Computed values

optPBE-vdW predicts that a (001)-oriented surface of NbZr₂ (P4/nmm) (11.3-Å-thick slab) has a WF of 3.55 eV.
r²SCAN+SOC predicts that a (001)-oriented surface of Ag₃Te₂ (P4̄2₁m) (20.5-Å-thick slab) has a WF of 5.17 eV.
r²SCAN+D3(BJ) predicts that a 2D sheet of Hf₂NbS₈Sn (P2/m) (number of layers: 2) has a WF of 5.60 eV.
WC predicts that a (001)-oriented surface of CuMg₅Rh₆ (Immm) (13.0-Å-thick slab) has a WF of 3.94 eV.
rVV10 predicts that a (100)-oriented surface of CaRh₂Si₂ (I4/mmm) (4.0-Å-thick slab) has a WF of 4.32 eV.
AM05 gives a (100)-oriented surface of Ba₃In₂Pd₇ (C2/m) (4.7-Å-thick slab) a WF of 2.53 eV.
optB88-vdW gives a (101̄0)-oriented slab of TaW₆ (t_film ≈ 10 Å, surface ∥ parent {541}_cubic, outermost W → Re) a WF of 4.84 eV.
r²SCAN predicts that a (101̄0)-oriented surface of Hf₂Zr₇ (P6̄2m) (22.4-Å-thick slab) has a WF of 4.20 eV.
HSE06 predicts that a (100)-oriented surface of MnNSiY (P4/nmm) (3.6-Å-thick slab) (remark: doubtful) has a WF of 3.39 eV.
WC predicts that a (100)-oriented surface of AgAu₂ (Cmcm) (8.2-Å-thick slab) has a WF of 4.72 eV.
r²SCAN predicts that a (100)-oriented surface of MnO₈Sb₂V (Cmmm) (9.7-Å-thick slab) has a WF of 5.82 eV.
r²SCAN+SOC predicts that the (110) surface of Pt4Cu (I4/m) (4.3 Å film) has a WF of 5.50 eV.
r²SCAN predicts that Cd substituting for In in a sheet of In2Si2P3Br3 (25% Cd) (remark: doubtful) has a WF of 5.98 eV.
r²SCAN gives a (100)-oriented surface of Ge₄Mo₃Zr₂ (P2₁/c) (12.8-Å-thick slab) a WF of 4.49 eV.
r²SCAN predicts that a (100)-oriented slab of AgTiZr (roughly 9 angstroms thick) has a WF of 3.39 eV.
HSE06 predicts that the (11-20) surface of Ta3W3Mo (R3m) (4.5 Å film) has a WF of 4.67 eV.
HSE06 predicts that a (112̄0)-oriented surface of CaHg₂ (P6/mmm) (7.3-Å-thick slab) has a WF of 3.74 eV.
r²SCAN predicts that a (110)-oriented surface of Ag₈Ni (I4/mmm) (12.0-Å-thick slab) has a WF of 4.26 eV.
r²SCAN predicts that a (010)-oriented surface of NiSi (Pmmn) (9.8-Å-thick slab) has a WF of 4.98 eV. Experimentally, NiSi (Pnma) has a work function of 4.82 eV.
r²SCAN predicts that a (110)-oriented surface of Fe₄Mo (I4/m) (9.0-Å-thick slab) (remark: doubtful) has a WF of 3.89 eV.
mBEEF predicts that the (11-20) surface of Y2SnN (R-3m) (5.2 Å film) has a WF of 3.00 eV.
r²SCAN predicts that a (110)-oriented surface of Al₂CuNi (Fm3̄m) (6.2-Å-thick slab) has a WF of 4.84 eV.
r²SCAN predicts that a (101̄0)-oriented surface of Mg₂Pd₃Sb (P3̄m1) (3.9-Å-thick slab) has a WF of 3.95 eV.
HISS+SOC predicts that a 2D sheet of ReS₃SeW (Cm) (number of layers: 2) (remark: doubtful) has a WF of 4.27 eV.
r²SCAN predicts that a (112̄0)-oriented surface of AuBiNiSn (P3m1) (8.4-Å-thick slab) has a WF of 4.50 eV.
PBEsol predicts that a (100)-oriented surface of CoSnY (Pnma) (14.4-Å-thick slab) has a WF of 4.34 eV.
r²SCAN predicts that a (001)-oriented surface of NiTa (P4/nmm) (17.3-Å-thick slab) has a WF of 4.59 eV.
HSE06 predicts that a (101̄1)-oriented surface of Ru₇Ta₆ (R3̄m) (4.4-Å-thick slab) has a WF of 4.11 eV.
PBEsol gives a (100)-oriented slab of AgNi₂Sn (film thickness ca. 9 Å, {0001} surface in the underlying hexagonal setting, Ge substitution at the outermost Sn positions) a WF of 4.75 eV.
optPBE-vdW predicts that a (100)-oriented surface of BaCaPt (P4/nmm) (7.1-Å-thick slab) has a WF of 2.84 eV.
HSE06 gives a (110)-oriented surface of ordered Ta₀.₈Nb₀.₂Mo (P4/mmm) (6.8-Å-thick slab) a WF of 4.77 eV.
PBEsol predicts that the (100) surface of Pr2Pt2In (P4/mbm) (7.7 Å film) has a WF of 2.87 eV.